Task: estimate the HSE06 result for the CoAg₃Cu₂(100) surface (C2/m) (12.3 Å film).
Answer: net magnetic moment μ 0.3 μB per atom

Q: What does r2SCAN give for a neutral P-on-As antisite (PAs) in Ga₅PAs₂Sb₂ (I4̄m2) (30-atom cell)?
A: The average nearest-neighbor outward relaxation at the defect site is -0.066 Å and the largest displacement magnitude among host-lattice atoms is 0.071 Å.

Q: What does HSEsol+SOC give for the (100) surface of CsAsF4 (C2) (15.2 Å film)?
A: The ionisation energy is 7.7 eV.

Task: estimate the r2SCAN result for Ta₂CrC₃ (P3̄m1).
Answer: mean density of states in a window of roughly ±0.4 eV centred on EF 0.286 states/eV per atom, spin polarisation of the electronic states near the Fermi level 10.91 % and highest spin moment of any atom 2.325 Bohr magnetons

Task: estimate the HISS result for the cobalt phosphosulfide(010) surface (Pmn2₁) (13.1 Å film) (remark: doubtful).
Answer: WF 5.4 eV

Task: estimate the HSE06 result for the Ta₁₁Nb(010) surface (Cmmm) (20.9 Å film).
Answer: mean density of states in a window of roughly ±0.2 eV centred on EF 1.006 states/eV per atom

Task: estimate the HISS result for a film, in (110) orientation, of MgIr₈ (about 12 Å thick ({100} on the underlying cubic axes), with Co for the outermost Ir).
Answer: net magnetic moment μ 1.1 μB per atom

Q: What does HISS give for V₆Al₂C (Immm)?
A: The mean density of states in a window of roughly ±0.4 eV centred on EF is 0.319 states/eV per atom.